At the r2SCAN+rVV10 level, the (10-14) surface of RbScTe2 (R-3m, #166) shows a surface formation energy of 0.34 J/m².
According to DFT-r2SCAN, the (111) surface of TiFeIr2 (Fm-3m, #225) has a surface formation energy of 2.35 J/m².
At the DFT-r2SCAN level, Pb4Zr3TiO12 (PZT 75/25) (I4mm, #107) shows a theoretical density of 7.85 g cm⁻³, a formation energy with respect to competing phases of 40 meV/atom and an atomisation energy per atom of 6.01 eV per atom.
According to DFT-r2SCAN, the (116) surface of SrPd2As2 (I4/mmm, #139) has a surface formation energy of 0.82 J/m².
At the DFT-r2SCAN level, Al5Mo7N14 (Cmcm, #63) shows a theoretical density of 6.68 g cm⁻³, an atomisation energy per atom of 5.73 eV per atom and a N(E_F) of 0.143 per eV per atom.
According to DFT-HSE06, MgHfO3 (R3c) has a ΔE_f of -3.27 eV per atom.
According to DFT-r2SCAN, the (0001) surface of Pt3Sn (P63/mmc, #194) has a surface formation energy of 1.27 J/m².
At the DFT-r2SCAN level, the dilute limit of Cu doping in TaW3 (Cmcm, #63) shows a Cu solution energy E_sol of 1.85 eV, a heat of solution of copper at its solubility limit of 1.85 eV and a relaxation volume of the Cu solute of -3.9 Å^3.
At the r2SCAN+rVV10 level, GeNb2Mo2S8 (Cmce, #64) shows a calculated band gap of 0.70 eV.
At the r2SCAN+rVV10 level, Ag2HgSnTeSe3 (Cm) shows a volume per atom of 28.9 Å3/atom.
At the DFT-r2SCAN level, NdYMgSiO6 (P21, #4) (remark: 4f levels left out) shows a calculated minimum direct energy gap of 5.71 eV.
At the r2SCAN+U level, Na3WO5 (P21/c, #14) shows a ΔE_f of -1.95 eV per atom.